Sn2SiGe2 (space group No. 160), +1.2% biaxial strain in the (0001) plane by GFN1-xTB (tight binding) → volume per atom 27.7 A^3/atom
Sc2SiSe (space group R-3m), +3% uniaxial strain along [11-20], other dimensions held by DFT (r2SCAN) → mean nearest-neighbour distance 2.724 Å, shortest bond length from Sc to its first coordination sphere 2.699 Å, longest Sc–neighbour distance in the first coordination sphere 2.851 Å
Nb3TiS4Se4 (space group No. 156), at 4.5 GPa by HSE06+D3(BJ) → DOS near E_F (about ±0.4 eV) 0.208 states/eV per atom, DOS spin polarization near E_F -46.10 %, max. atomic spin moment m_s 0.535 μ_B
Pd6SbTe2 (space group No. 107), at 5 GPa by hybrid DFT (HSE06) → volume per atom 18.2 A^3/atom
Al2PtIrMg4 (space group No. 187), +2% biaxial strain in the (0001) plane, other dimensions held by DFT-PBEsol (remark: doubtful) → total energy per atom referenced to zero strain 11.71 meV per atom
Ni3Sb2 (space group Ibam) by hybrid DFT (HSE06) → volume per atom 15.5 A^3/atom
RuAgF6 (space group P-31c) by SevenNet-0 (machine-learned potential) (remark: without LO-TO splitting) → highest-frequency Γ mode without LO–TO splitting 569 cm^-1
TiCd2O4 (space group No. 95) by MACE-MPA-0 (machine-learned potential) → volume per atom 13.5 A^3/atom
Ta2FeBa3O9 (space group No. 164) by DFT (r2SCAN) → formation enthalpy -3.06 eV atom⁻¹
Nb2Ni2Si3Ge (space group No. 99) by hybrid DFT (HSE06) → formation enthalpy -0.22 eV atom⁻¹
SnCd2O4 (space group No. 12) by DFT (r2SCAN) → calculated smallest valence-to-conduction band gap at the same k-point 1.072 eV
Sc6Co3AsP2 (space group C2), at 7.5 GPa by PBEsol+DMFT → largest persistent d-electron local moment in the paramagnet 0.206 μ_B, largest instantaneous d-shell moment m_inst 1.413 μ_B, mass enhancement m*/m 1.245
PtBaGe (space group No. 198), -3% biaxial strain in the (001) plane, other dimensions held by PET-OMat-S (machine-learned potential) → total energy per atom referenced to zero strain 21.71 meV per atom, mean in-plane stress σ_∥ (positive = tensile) -4.381 GPa
N (space group No. 205) by vdW-DF3-opt2 → volume per atom 20.2 A^3/atom
Sn2CoMgO6 (space group No. 146) by DFT (r2SCAN) (remark: doubtful) → harmonic average of the effective mass of holes over crystal directions 7.870 m_e
Cu3Ag (space group No. 129) by DFT (r2SCAN) → formation enthalpy 0.05 eV atom⁻¹
Ni6Fe6CoMn3 (space group No. 107) by PBEsol+DMFT → largest persistent d-electron local moment in the paramagnet 3.073 μ_B, largest instantaneous d-shell moment m_inst 3.359 μ_B
NbSr2N3 (space group No. 15), +2% biaxial strain in the (001) plane by SevenNet-0+D3(BJ) (machine-learned potential) → volume per atom 17.9 A^3/atom
Al4AuCo2 (space group No. 44) by OFR2 (remark: doubtful: it includes the strain energy of another functional's geometry) → formation enthalpy -0.26 eV atom⁻¹
Ni2Mn3Cr (space group No. 38), +2.4% biaxial strain in the (001) plane, other dimensions held by MEAM (force field) → total energy per atom referenced to zero strain 13.87 meV per atom, mean in-plane stress σ_∥ (positive = tensile) 7.307 GPa
Ni4MnFe2 (space group No. 44) by PET-OMat-S (machine-learned potential) (remark: without LO-TO splitting) → highest-frequency Γ mode without LO–TO splitting 271 cm^-1
BaLuTe2H (space group P4/mmm) by PET-MAD-S 1.6 (machine-learned potential) → stiffness matrix element C44 19.98 GPa, isotropic Poisson ratio (VRH) 0.219, longitudinal wave speed c_L in a polycrystal 3.547 km/s, speed of sound (shear waves, polycrystal) 2.127 km/s, Debye temperature from elastic wave velocities 225.7 K
TiCr2CoSe6 (space group No. 146) by DFT (r2SCAN) → formation enthalpy -0.78 eV atom⁻¹
Li2SrNb2O7 (space group I4/mmm), +1% biaxial strain in the (001) plane by hybrid DFT (HSE06) → calculated smallest valence-to-conduction band gap at the same k-point 3.481 eV, total energy per atom referenced to zero strain 2.402 meV per atom, mean in-plane stress σ_∥ (positive = tensile) 3.404 GPa
Mn5Fe2Co7 (space group P4/mmm) by PET-OMat-S (machine-learned potential) → lowest zone-centre optic mode frequency (negative when imaginary) 62.76 cm^-1
SrCoIn (space group Pnma) by hybrid DFT (HSE06) (remark: without LO-TO splitting) → highest-frequency Γ mode without LO–TO splitting 152 cm^-1
C18H10Se2 (space group P21/c) by HSE06+D3(BJ) (remark: doubtful) → conduction-band effective mass 3.51 m_e
SiSe2 (space group No. 122), at 6 GPa by DFT (LDA) → harmonic average of the effective mass of holes over crystal directions 0.377 m_e
BiGaIn6 (space group No. 123), +3% biaxial strain in the (100) plane by DFT-PBEsol → DOS near E_F (about ±0.2 eV) 0.445 states/eV per atom, mean in-plane stress σ_∥ (positive = tensile) 0.700 GPa
AlHf2O5 (space group No. 63) by DFT (LDA) (remark: doubtful: it includes the strain energy of another functional's geometry) → formation enthalpy -3.56 eV atom⁻¹
Co5Ti6 (space group Immm) by PET-OMat-S (machine-learned potential) → volume per atom 13.9 A^3/atom
Ag3Pt6Rh (space group No. 156) by vdW-DF-cx → net magnetization 0.01 Bohr magnetons per atom